| Compound | Symmetry | Method | Result |
|---|---|---|---|
| tetragonal MgZr2Pt9 | P4/mmm, no. 123 | r2SCAN meta-GGA | average partial charge on magnesium by Bader partitioning 1.65 e; average partial charge on zirconium by Bader partitioning 1.95 e; average partial charge on platinum by Bader partitioning -0.62 e |
| tetragonal Sr5Si3F | I4/mcm, no. 140 | r2SCAN meta-GGA | average partial charge on strontium by Bader partitioning 1.35 e; average partial charge on silicon by Bader partitioning -1.94 e; average partial charge on fluorine by Bader partitioning -0.91 e |
| Ca2CuSb2 | Cmc21 | r2SCAN+rVV10 | average partial charge on calcium by Bader partitioning 1.39 e; average partial charge on copper by Bader partitioning -0.16 e; average partial charge on antimony by Bader partitioning -1.31 e |
| orthorhombic YSc2Sb | Cmcm, no. 63 | r2SCAN+rVV10 | average partial charge on yttrium by Bader partitioning 1.13 e; average partial charge on scandium by Bader partitioning 0.64 e; average partial charge on antimony by Bader partitioning -2.41 e |
| tetragonal Cs2Gd2Bi2S | I4/mmm, no. 139 | r2SCAN+rVV10 | average partial charge on cesium by Bader partitioning 0.70 e; average partial charge on gadolinium by Bader partitioning 1.61 e; average partial charge on bismuth by Bader partitioning -1.59 e; average partial charge on sulfur by Bader partitioning -1.43 e |
| monoclinic C6Br2F4 | P21/c, no. 14 | r2SCAN+rVV10 | average partial charge on carbon by Bader partitioning 0.44 e; average partial charge on bromine by Bader partitioning 0.05 e; average partial charge on fluorine by Bader partitioning -0.68 e |
| orthorhombic RbPd2F5 | Imma, no. 74 | r2SCAN meta-GGA | average partial charge on rubidium by Bader partitioning 0.93 e; average partial charge on palladium by Bader partitioning 1.20 e; average partial charge on fluorine by Bader partitioning -0.67 e |
| monoclinic NaBr·2H2O | P21/c, no. 14 | r2SCAN+rVV10 | average partial charge on sodium by Bader partitioning 0.89 e; average partial charge on oxygen by Bader partitioning -1.25 e; average partial charge on hydrogen by Bader partitioning 0.59 e; average partial charge on bromine by Bader partitioning -0.76 e |
| orthorhombic NdMoO4Cl | Pbam, no. 55 | r2SCAN meta-GGA | average partial charge on neodymium by Bader partitioning 2.31 e; average partial charge on molybdenum by Bader partitioning 2.76 e; average partial charge on oxygen by Bader partitioning -1.08 e; average partial charge on chlorine by Bader partitioning -0.75 e |
| orthorhombic BaMgS2 | Cmcm, no. 63 | r2SCAN+rVV10 | average partial charge on barium by Bader partitioning 1.49 e; average partial charge on magnesium by Bader partitioning 1.67 e; average partial charge on sulfur by Bader partitioning -1.58 e |
| orthorhombic CeRhGe | Pnma, no. 62 | r2SCAN meta-GGA | average partial charge on cerium by Bader partitioning 1.41 e; average partial charge on rhodium by Bader partitioning -0.99 e; average partial charge on germanium by Bader partitioning -0.42 e |
| monoclinic Rh6PtCu | C2/m, no. 12 | r2SCAN meta-GGA | average partial charge on rhodium by Bader partitioning 0.01 e; average partial charge on platinum by Bader partitioning -0.30 e; average partial charge on copper by Bader partitioning 0.24 e |